First-principles data

Calculations on tetragonal Ca8Cd3Ag (space group P422) with hybrid DFT (HSE06) yield an electronic DOS in a window of about ±0.4 eV centered on the Fermi energy of 0.652 states/eV per atom. Calculations on FrKAg2Te2 (space group P-3m1) with DFT (PBEsol) yield a C13 of 11.61 GPa, a C33 of 27.42 GPa, a C44 of 11.99 GPa, a ν_VRH of 0.262, a speed of sound (longitudinal, polycrystalline) of 2.817 km s⁻¹ and a transverse wave speed cT in a polycrystalline solid of 1.601 km s⁻¹. Calculations on rhombohedral Ti2Pt2GePb (space group R3m) with rSCAN yield a ΔEf of -0.76 eV atom⁻¹. With SevenNet-l3i5 (machine-learned potential), we obtain for trigonal Ca2CuZn6 (space group P-3m1) a ΔEf of -0.22 eV atom⁻¹. With mTASK, we obtain for orthorhombic Sc3Zr (space group Cmmm) an electronic DOS in a window of about ±0.2 eV centered on the Fermi energy of 1.465 states/eV per atom and a Fermi-surface average of vF of 2.268 10⁵ m/s. Calculations on monoclinic Zr3TiSe2Te6 (space group P2/m) (under biaxial strain of -1% in the (001) plane) with r²SCAN+D3(BJ) yield a calculated bandgap energy of 0.00 eV. With DFT (PBEsol), we obtain for orthorhombic SrScPt2Ga4 (space group Amm2) (remark: without LO-TO splitting) a maximum zone-center phonon frequency (no LO-TO splitting) of 232 1/cm. With DFT (PBEsol), we obtain for InAl3SbAs3 (space group P3m1) (-1.5% biaxial strain in the (10-10) plane) a lowest Γ-point phonon frequency excluding acoustic modes (imaginary reported as negative) of 32.95 1/cm. With DFT-LDA, we obtain for trigonal Li2Nb2Se3Te (space group P3m1) a lowest Γ-point phonon frequency excluding acoustic modes (imaginary reported as negative) of 44.41 1/cm. With DFT (r2SCAN), we obtain for monoclinic AuAsTe4 (space group C2/m) (pressurized to 3 GPa) an atomic volume of 25.9 Å³/atom. With PET-MAD-S 1.6 (machine-learned potential), we obtain for orthorhombic K2Al2Po3Te (space group Fmm2) a K0 of 20 GPa. Calculations on rhombohedral SiSn (space group R-3m) with GFN1-xTB (tight binding) (remark: without LO-TO splitting) yield a maximum zone-center phonon frequency (no LO-TO splitting) of 357 1/cm. Calculations on tetragonal SrYGa4 (space group I-4m2) with DFT (r2SCAN) yield a lowest Γ-point phonon frequency excluding acoustic modes (imaginary reported as negative) of 61.59 1/cm. With DFT (PBEsol), we obtain for CaNiZn4 (space group P-6m2) (on the lattice of CaNiCu4) an electronic DOS in a window of about ±0.2 eV centered on the Fermi energy of 0.478 states/eV per atom, a direction-averaged ωp of 5.837 eV, an in-plane Drude plasma frequency of 5.351 eV, an ωp ∥ c of 6.703 eV, a direction-averaged resistivity scaling figure of merit (ρ0λ) of 10.29 10⁻¹⁶ Ω m² and an in-plane ρ0 × λ (⊥ c) of 12.16 10⁻¹⁶ Ω m². Calculations on Y3GaSe2 (space group Immm) (-2% biaxial strain in the (001) plane) with PET-OMAD-S (machine-learned potential) (remark: without LO-TO splitting) yield a maximum zone-center phonon frequency (no LO-TO splitting) of 223 1/cm. With DFT (r2SCAN), we obtain for Zr3Ga (space group Pm-3n) (on the lattice of Ti3Ga) a bulk resistivity at room temperature of 47.1 μΩ·cm. With DFT (PBEsol), we obtain for Ge5Si3 (space group Cm) (+2% biaxial strain in the (010) plane) a strain energy of 9.363 meV per atom and a half-trace of the in-plane stress tensor (compression negative) of 3.375 GPa. Calculations on tetragonal Mg2Zn3Se5 (space group I-4m2) with optB86b-vdW yield an electron effective mass of 0.13 mₑ. With DFT (PBEsol), we obtain for BaGa3Al4 (space group P4/mmm) a lowest Γ-point phonon frequency excluding acoustic modes (imaginary reported as negative) of 71.23 1/cm, a ρab (phonon-limited, 300 K) of 12.42 μΩ·cm, a ρc (phonon-limited, 300 K) of 50.76 μΩ·cm, a λep of 0.279 and an electron MFP at 300 K of 14.17 nm. With DFT (PBEsol), we obtain for tetragonal AgGa3As2Se2 (space group P-4m2) a lowest Γ-point phonon frequency excluding acoustic modes (imaginary reported as negative) of 33.00 1/cm, an orientation-averaged phonon thermal conductivity at 300 K of 2.986 W m-1 K-1, a lattice thermal conductivity κ⊥ (normal to c) at 300 K of 3.726 W m-1 K-1 and an isotropic average of the lattice thermal conductivity tensor at 300 K in the absence of isotopic disorder of 3.016 W m-1 K-1. With CHGNet 0.3.0+D3(BJ) (machine-learned potential), we obtain for rhombohedral Cd2SeTe (space group R3m) (-2% [0001] uniaxial strain) a strain energy of 0.468 meV per atom and a uniaxial stress (tension positive) of -0.186 GPa. With WC, we obtain for monoclinic Li2CdSiSe3Te (space group Cm) a harmonic mean of the directional hole effective masses of 0.910 mₑ. Calculations on tetragonal CaAu2InS4 (space group I-42m) with PBEsol+SOC yield an electronic DOS in a window of about ±0.2 eV centered on the Fermi energy of 0.156 states/eV per atom. With MEAM (force field), we obtain for cubic Pt7Ni (space group Fm-3m) (under biaxial strain of +1% in the (001) plane) a strain energy of 2.151 meV per atom and a half-trace of the in-plane stress tensor (compression negative) of 2.300 GPa. Calculations on TiAgZnCd (space group P4mm) (on the lattice of TiAgZnIn) with DFT (PBEsol) yield a ρab (phonon-limited, 300 K) of 17.58 μΩ·cm, a ρc (phonon-limited, 300 K) of 23.84 μΩ·cm, a λep of 0.344 and an electron MFP at 300 K of 5.949 nm. Calculations on cubic CdHe2HfF6 (space group Fm-3m) (cell parameters taken from CdHe2TiF6) with DFT (PBEsol) (remark: without LO-TO splitting) yield a maximum zone-center phonon frequency (no LO-TO splitting) of 741 1/cm. Calculations on MnP-type nickel monogermanide (+1% [001] uniaxial strain) with hybrid DFT (HSE06) (remark: without LO-TO splitting) yield a maximum zone-center phonon frequency (no LO-TO splitting) of 275 1/cm. Calculations on chalcopyrite silver aluminum ditelluride ((110) biaxial strain, ε∥ = +1.6%, ε⊥ = 0) with DFT (PBEsol) (remark: doubtful) yield a mean clamped-ion dielectric constant of 9.204 and a static refractive index n(0) averaged over directions of 3.034. With vdW-DF2, we obtain for tetragonal Al2SnSe (space group I-42d) ((110) biaxial strain, ε∥ = +3%, ε⊥ = 0) a strain energy of 13.18 meV per atom and a half-trace of the in-plane stress tensor (compression negative) of 2.221 GPa. Calculations on rhombohedral Pb3CdSe3Te (space group R3m) with DFT-LDA (remark: doubtful: it includes the strain energy of another functional's geometry) yield a ΔEf of -0.44 eV atom⁻¹. Calculations on rhombohedral Ca2LaBiO6 (space group R-3) with HISS yield an atomic volume of 15.1 Å³/atom. Calculations on CoNiAgIr (space group Pmm2) (-0.5% uniaxial strain along [010]) with PBEsol+DMFT yield a long-time d-shell moment in the paramagnet (maximum over sites) of 1.198 μB, a max. d-shell μ_inst of 1.770 μB and a ratio of the quasiparticle effective mass to the band mass of 2.616.